Calculated properties

At the HSE06 level, the tellurium vacancy in Cd2ZnTe3 (Cc, monoclinic) (on the 4a site, fractional coordinates 0.14, 0.08, 0.38) (remark: further charges may be stable) shows a transition level (2+/0) above Ev of 0.90 eV, a transition level (2+/0) below Ec of 0.87 eV, a transition level (0/2−) above Ev of 1.61 eV and a transition level (0/2−) below Ec of 0.16 eV. According to HSE06, an interstitial hydrogen atom in Ag2Ga2Se3S (C2, monoclinic) has a transition level (1+/1−) above Ev of 1.51 eV and a transition level (1+/1−) below Ec of 0.14 eV.